{"compound": "TaNbPd", "space_group": "P4/nbm", "system": "2 + 2 superlattice", "method": "LDA", "computed bandgap energy [eV]": 0.00}
{"compound": "intermetallic Mg4CoCu3", "space_group": "P4/mmm", "method": "PBEsol", "enthalpy of formation [eV atom⁻¹]": 0.02}
{"compound": "Sb2SSe2", "system": "sheet, two layers, parallel, Se over Se", "method": "rev-vdW-DF2", "binding energy per unit area between the two layers [J/m^2]": 0.199}
{"compound": "W2CoNi", "space_group": "I4/mmm", "method": "SevenNet-l3i5 (machine-learned potential)", "mean atomic volume [A^3/atom]": 13.2}
{"compound": "HfNbCS", "space_group": "P-6m2", "method": "r2SCAN+rVV10", "average DOS within approximately ±0.4 eV of the Fermi level [states/eV per atom]": 0.325}
{"compound": "RuBC", "space_group": "Pmm2", "system": "(1+1) SL", "method": "MACE-MPA-0 (machine-learned potential)", "bulk modulus B0 [GPa]": 328}
{"compound": "aluminum boride AlB2", "space_group": "P6/mmm", "method": "r2SCAN", "average DOS within approximately ±0.4 eV of the Fermi level [states/eV per atom]": 0.116}
{"compound": "ordered Ga0.5Al0.25In0.25Se0.5S0.5", "space_group": "P3m1", "system": "(1+1) SL", "method": "TPSS", "directional harmonic mean hole mass ⟨1/mh*⟩⁻¹ [m_e]": 0.494}
{"compound": "YTaS4", "space_group": "P2/m", "method": "r2SCAN+D3(BJ)", "mean atomic volume [A^3/atom]": 22.9}
{"compound": "sodium calcium antimonide NaCaSb", "space_group": "F-43m", "method": "TASK", "me* [m_e]": 0.58}
{"compound": "LaYIr2AlGa2", "space_group": "Cm", "system": "(1+1) SL", "method": "MACE-MPA-0 (machine-learned potential)", "mean atomic volume [A^3/atom]": 20.0}
{"compound": "TiGaRuIr", "space_group": "R-3m", "system": "2 + 2 superlattice", "method": "HSE06", "remark": "doubtful", "me* [m_e]": 0.43}
{"compound": "intermetallic Hf4Mo", "space_group": "C2/m", "method": "BEEF-vdW", "average DOS within approximately ±0.4 eV of the Fermi level [states/eV per atom]": 1.021}
{"compound": "InAl2NAs2", "space_group": "P3m1", "method": "r2SCAN", "a-axis length [Å]": 3.859, "c [Å]": 9.369, "ρ [g/cm3]": 4.572, "nearest-neighbor distance averaged over all atoms [Å]": 2.210, "mean interatomic distance between arsenic and its 4 nearest neighbouring atoms [Å]": 2.437}
{"compound": "intermetallic V6PdPt", "space_group": "Pm-3", "system": "(1+1) SL", "method": "HSE06", "average DOS within approximately ±0.4 eV of the Fermi level [states/eV per atom]": 0.830}
{"compound": "intermetallic InSnCu2", "space_group": "P-3m1", "system": "(2+2) SL", "method": "PBEsol", "average DOS within approximately ±0.4 eV of the Fermi level [states/eV per atom]": 0.345}
{"compound": "barium zinc oxide BaZnO2", "space_group": "R-3m", "method": "rSCAN", "enthalpy of formation [eV atom⁻¹]": -2.07}
{"compound": "ordered GeHf0.5Zr0.5O3", "space_group": "Pc", "system": "(2+2) SL", "method": "r2SCAN", "enthalpy of formation [eV atom⁻¹]": -2.70}
{"compound": "ordered CsBa0.5Sr0.5Sb", "space_group": "Pmma", "system": "(2+2) SL", "method": "LDA", "computed bandgap energy [eV]": 0.88}
{"compound": "InGaSSe2", "system": "two-dimensional crystal, 2L, parallel, top-layer Se over bottom-layer In", "method": "LDA", "remark": "doubtful: the k-mesh, or the interpolation on it, may be too coarse", "work function φ [eV]": 4.50}
{"compound": "intermetallic Sr2Al2Sn3", "space_group": "C2/m", "method": "r2SCAN", "ρ [g/cm3]": 4.997, "nearest-neighbor distance averaged over all atoms [Å]": 3.029, "a-axis length [Å]": 11.86, "cell parameter along the b axis [Å]": 4.472, "c [Å]": 7.749, "angle between the a and c axes of the conventional cell [°]": 108.8}
{"compound": "BiSeI", "space_group": "P63mc", "method": "PET-OMat-S+D3(BJ) (machine-learned potential)", "Hill shear modulus [GPa]": 12.17, "aggregate Young's modulus Y (VRH) [GPa]": 30.80, "C11 [GPa]": 49.95, "C12 [GPa]": 19.85, "C13 [GPa]": 10.45, "C33 [GPa]": 27.42}
{"compound": "intermetallic BaPt2Ag2Au", "space_group": "Cccm", "method": "PBEsol", "bulk modulus B0 [GPa]": 113}
{"compound": "CoNiAu2Cu2In2", "space_group": "Pmmm", "system": "(2+2) SL", "method": "HSE06", "remark": "not the ground state", "magnetic moment [μ_B/atom]": 0.25}
{"compound": "MoWAl10", "space_group": "P312", "system": "1 + 1 superlattice", "method": "PBEsol", "transverse sound velocity vt of the polycrystalline aggregate [km/s]": 4.505, "Debye temperature (elastic) [K]": 597.8}
{"compound": "Mg2YSiGe", "space_group": "Cmmm", "system": "(1+1) SL", "method": "LDA (VWN)", "average DOS within approximately ±0.4 eV of the Fermi level [states/eV per atom]": 0.430}
{"compound": "magnesium aluminum gallium selenide MgAlGaSe4", "space_group": "P222", "system": "(1+1) SL", "method": "HSE06", "remark": "doubtful", "directional harmonic mean hole mass ⟨1/mh*⟩⁻¹ [m_e]": 1.200}
{"compound": "lanthanum nickel copper arsenide La2NiCuAs2", "space_group": "P-6m2", "method": "SevenNet-l3i5 (machine-learned potential)", "Hill shear modulus [GPa]": 28.70, "aggregate Young's modulus Y (VRH) [GPa]": 77.16, "C11 [GPa]": 131.6, "C12 [GPa]": 75.78, "C13 [GPa]": 60.75, "C33 [GPa]": 99.68}
{"compound": "Cu3Au-type PtCu3", "method": "r2SCAN", "mean atomic volume [A^3/atom]": 12.5}
{"compound": "HfVSe4", "space_group": "P-3m1", "method": "PBEsol+DMFT", "largest lasting magnetic moment of any d shell in the paramagnetic regime [μ_B]": 1.098, "max. instantaneous d moment [μ_B]": 2.039, "QP mass enhancement": 2.017}
{"compound": "Ag2SnAs2", "space_group": "P-3m1", "method": "HSE06", "remark": "doubtful: it includes the strain energy of another functional's geometry", "enthalpy of formation [eV atom⁻¹]": 0.09}
{"compound": "ordered NaCuBr0.5Cl0.5I", "space_group": "P3m1", "system": "(2+2) SL", "method": "HSE06", "computed bandgap energy [eV]": 2.60}